Simulation summary

Calculations on a-Si₀.₂₄Se₀.₇₆ with r2SCAN+rVV10 (remark: a learned potential made the glass) yield a volumetric mass density of 3.504 g/cm3, an E of 10.9 GPa, an average CN of 2.48, an average bond length of 2.305 angstrom and an E_form of -0.275 eV atom⁻¹.

With a learned potential, we obtain for a-Ge₀.₁₈Si₀.₁₃As₀.₂₇Se₀.₀₄₆S₀.₃₇₄ a volumetric mass density of 3.203 g/cm3, an atomic density (N) of 36.67 atoms/nm³ and a mean coordination number (MCN) of 2.869.

With r2SCAN with HSE06's shift, we obtain for a-Al₀.₇₆Ba₀.₁₄Hf₀.₁O₁.₄₈ (remark: a learned potential made the glass) a computed Tauc bandgap Eg of 5.95 eV and a n(633 nm) of 1.721.

Calculations on a-Ge₀.₂₆Te₀.₁Se₀.₆₄ with r2SCAN with HSE06's shift (remark: a learned potential made the glass; this method failed a lab check: Tauc gap, between like materials) yield a computed Tauc bandgap Eg of 1.54 eV.

Calculations on a-Hf₀.₅₇Zr₀.₃₂La₀.₁₁O₁.₉₄₅ with r2SCAN+rVV10 (remark: a learned potential made the glass) yield a volumetric mass density of 7.787 g/cm3, an E of 133 GPa, a mean cation coordination number of 6.48, an average bond length of 2.163 angstrom and an E_form of -3.72 eV atom⁻¹.

With DFT-r2SCAN, we obtain for a-W₀.₁₁Te₀.₈₉O₂.₁₁ (remark: a learned potential made the glass) a static relative permittivity of 26.0.

Calculations on amorphous Sn55Ga19Si18Al8 oxide with r2SCAN with HSE06's shift (remark: a learned potential made the glass) yield a computed Tauc bandgap Eg of 2.92 eV and a n(633 nm) of 1.884.

With DFT-r2SCAN, we obtain for amorphous Hf50Sc50 oxide (remark: a learned potential made the glass) a static relative permittivity of 20.0.